| crystal | case | theory | remark | calculated mean energy of the minority-spin in-gap impurity band above the valence band maximum [eV] | calculated bottom of the in-gap minority-spin impurity band, measured from the valence band maximum [eV] | calculated in-gap impurity band (IB) upper edge for minority spin (VBM = 0) [eV] | minority-spin in-gap impurity band filling [%] | percentage tin character of the dopant-induced in-gap band in the minority spin channel [%] | projection of the spin-down (minority) in-gap impurity band onto the atoms adjacent to Sn [%] |
|---|---|---|---|---|---|---|---|---|---|
| Sn-substituted AlN (P63mc, Al-site dopant fraction 2.78%, dopant concentration 1.3×10²¹ cm⁻³) | periodic dopants in the neutral charge state, lattice vectors of the r2SCAN-relaxed undoped host, spin-orbit effects omitted | r2SCAN | not checked against measurements | 4.50 | 4.20 | 4.62 | 0.0 | 29 | 50 |